First-principles data

compound & system & functional & remark & maximum normal stress in a first-principles tensile test [GPa] \\
\hline
bcc W, Σ3 (112)[1-10] symmetric tilt GB & pulled along its normal at 0 K with the lateral lattice held, 20-site bicrystal 2.7 Å across at its narrowest with boundaries 13 Å apart, 450 eV cutoff & PBEsol & not checked against measurements; usually a few % past an instability & 49.6 \\